| Formula | Symmetry | Functional | Remark | Mixing energy relative to Hf3ZrO8 and ZrSn3O8 in the I-42m structure [meV atom⁻¹] |
|---|---|---|---|---|
| tetragonal Hf2ZrSnO8 | I-42m, tetragonal | revPBE | doubtful: it includes the strain energy of another functional's geometry | -5.194 |